First-principles data

| formula | case | theory | remark | result |
|---|---|---|---|---|
| atomic S adsorbed on bare α-Al2O3(0001) | adsorbate surface density 0.73 × 10¹⁸ m⁻² | r²SCAN+rVV10 | not checked against measurements | adsorption energy (negative if bound) -1.92 eV |
| a-In–Ga–Zn–O with cation ratio In:Ga:Zn = 2:1:3 | Ga atom (neighbours O at 1.84, 1.86 and 1.86 Å; nearest metal Zn at 3.02 Å; 1.82 Å from the defect) with the most spin in its sphere at an O vacancy (charge +1; the missing O was bonded to 1 In, 1 Ga and 2 Zn; nearest metals Ga at 1.8 Å, Zn at 2.2 Å, Zn at 2.3 Å, In at 2.5 Å and Zn at 3.5 Å) | LAK on r²SCAN geometries | a learned potential made the glass; this form is never the stable one in HSE06 | s-orbital spin population in the atom's PAW sphere 0.077 electrons; p-orbital spin population in the atom's PAW sphere 0.094 electrons; d-projected spin population within the atomic PAW sphere 0.005 electrons |